At the ωB97X-D3(BJ) level, gaseous Zn(NH2)2⁻ (doublet, anion of: diamidozinc) (remark: the ion is at best metastable) shows a zero-point energy correction of 1.308 eV, a lowest harmonic vibrational frequency of 72 1/cm and a maximum harmonic vibrational wavenumber of 3595 1/cm.